Calculated properties

- Cd5Hg3Se6Te2 [P1, no. 1], bismuth dopant on a tellurium site (BiTe) (next to 2 Cd and 2 Hg), 1/4 substitution: r2SCAN (remark: doubtful) ΔE_sub 1.68 eV
- orthorhombic CaZrO3 [Pnma, no. 62], cadmium dopant on a zirconium site (CdZr), 1/8 substitution: r2SCAN ΔE_sub 11.11 eV
- Pd3NiSi4 [Pm], Ge substituting for Si (site 2 of 4), 1 in 16: PBEsol ΔE_sub 0.31 eV
- zinc-blende GaSb [F-43m], Ir substituting for Ga, 1 in 16: r2SCAN (remark: doubtful) ΔE_sub 1.87 eV
- RbScTe2 [R-3m, no. 166], bismuth dopant on a tellurium site (BiTe), 1/14 substitution: r2SCAN (remark: doubtful: the k-mesh, or the interpolation on it, may be too coarse) ΔE_sub 2.48 eV
- ZrGe [Pnma, no. 62], hafnium dopant on a zirconium site (HfZr), 1/16 substitution: HSE06 ΔE_sub 0.40 eV
- In2SnS [I-42d], Ge substituting for Sn, 1 in 8: PBEsol ΔE_sub -0.03 eV
- La3Pd4Ge4 [C2/m, no. 12], arsenic dopant on a germanium site (AsGe) (5-fold site), 1/12 substitution: rev-vdW-DF2 (remark: doubtful: it includes the strain energy of another functional's geometry) ΔE_sub -0.34 eV
- TaTe4 [Cccm, no. 66], chromium dopant on a tantalum site (CrTa), 1/8 substitution: optPBE-vdW (remark: doubtful: it includes the strain energy of another functional's geometry) ΔE_sub 1.36 eV
- CaIrInGa2Al [Pmma], Zr substituting for Ca, 1 in 4: HSE06 (remark: doubtful: it includes the strain energy of another functional's geometry) ΔE_sub 0.65 eV
- NbPtCu4 [F-43m], Au substituting for Cu, 1 in 16: mBEEF (remark: doubtful: it includes the strain energy of another functional's geometry) ΔE_sub 0.46 eV
- Sc6P2Te3S [P-1, no. 2], arsenic dopant on a phosphorus site (AsP), 1/6 substitution: PET-OMAD-S (machine-learned potential) ΔE_sub 0.36 eV